Simulation summary

transition-state theory on r2SCAN+rVV10 (no better than guessing on published processes) run on amorphous Si₃N₄ bearing 4.3 NH₂ and 4.3 NH nm⁻² compared with amorphous SiO₂ bearing 4.1 OH nm⁻², initial uptake of (benzene)(1,3-cyclohexadiene)ruthenium with no inhibitor, under 10 Pa of precursor (remark: this method missed its lab check on sticking probabilities; first steps on ideal surfaces, not a film's selectivity; one patch of a glass that a learned potential made; the limits are for a further step that takes 1 s or no time; the slab has a lower form; this approach missed its lab check on selectivity; uptake on Si3N4 may be too low; uptake on SiO2 may be too low) finished: lower bound of log10 of the Si₃N₄-to-SiO₂ uptake-rate ratio at 150 °C = -18.8, lower bound of log10 of the Si₃N₄-to-SiO₂ uptake-rate ratio at 250 °C = -17.8, lower bound of log10 of the Si₃N₄-to-SiO₂ uptake-rate ratio at 350 °C = -17.0, upper bound of the log10 uptake-rate ratio of Si₃N₄ to SiO₂ at 150 °C = -11.5, upper bound of the log10 uptake-rate ratio of Si₃N₄ to SiO₂ at 250 °C = -6.5, upper bound of the log10 uptake-rate ratio of Si₃N₄ to SiO₂ at 350 °C = -3.1